First-principles data

1. TiMo3CN3 (P3m1), (0001) plane strained biaxially by +1.6%, remaining dimensions unchanged: vdW-DF-cx calculated E_gap 0.00 eV
2. SnSi3C4 (P3m1), (0001) plane strained biaxially by +3%, remaining dimensions unchanged: GLLB-SC calculated E_gap 2.38 eV
3. anatase-type SnO2 (I41/amd), +2% uniaxial strain along [001]: PBE0@PBE calculated E_gap 4.14 eV; vs experimental value: unstrained SnO2 (rutile, P42/mnm): band gap = 3.59 eV
4. LiPbTiH6 (F-43m): GGA-PBEsol calculated E_gap 0.00 eV
5. monoclinic cobalt diantimonide: GGA-PBE calculated E_gap 0.00 eV; vs experimental value: band gap = 0.17 eV (thermal gap)
6. MgZn4S5 (R3m), (0001) plane strained biaxially by +1.5%, remaining dimensions unchanged: GGA-PBE calculated E_gap 2.05 eV
7. RuCo3Si8 (R-3m), at 4 GPa: r²SCAN calculated E_gap 0.00 eV
8. HgZnGa4S8 (C2), under 6 GPa: revPBE calculated E_gap 1.98 eV
9. magnesium selenate (Cmcm), -1.5% equibiaxial strain in (001): HSE06@PBE calculated E_gap 4.98 eV
10. Zr6FeTe2 (P-62m), uniaxially strained by +3% along [1-100], zero transverse strain: GGA-PBE calculated E_gap 0.00 eV
11. CaPbTe2 (P4/mmm): TPSS calculated E_gap 1.14 eV
12. HfGeSi2O8 (Pm), +3% biaxial strain in the (010) plane, other dimensions held: PBE0@PBE calculated E_gap 4.38 eV
13. Ge3Hf3N8 (P-6), (0001) plane strained biaxially by +2%, remaining dimensions unchanged: HSE06 calculated E_gap 2.77 eV
14. cadmium sulfide (P6_3/mmc): GW (G₀W₀@PBE) calculated E_gap 1.13 eV; vs experimental value: CdS (wurtzite, zincblende): band gap = 2.42 eV (300 K, direct)
15. Hf5NbC2N4 (P-3m1): LDA (VWN) calculated E_gap 0.00 eV
16. LiAgAl2Si2 (P-3m1): GGA-PBE calculated E_gap 0.00 eV